Calculated properties

formula; system; theory; remark; O 1s core-level shift (CLS) from the mean O binding energy in the pristine film [eV]
amorphous InGaZnO4; "O atom (neighbours Ga at 1.84 Å (which has 4 O), In at 2.17 Å (6 O), In at 2.22 Å (6 O), In at 2.59 Å (6 O); 3.96 Å from the defect) at an O vacancy holding one H (charge +1; as H on metal; the missing O was bonded to 2 Ga and 1 Zn; nearest metals Zn at 2.2 Å, Ga at 2.2 Å, Ga at 2.4 Å, Zn at 2.8 Å and Ga at 3.2 Å)"; HSE06 ΔSCF on r²SCAN geometries; "not checked against measurements; a learned potential made the glass; without the cell's charged background, about 0.2 eV higher per unit of positive charge"; -0.10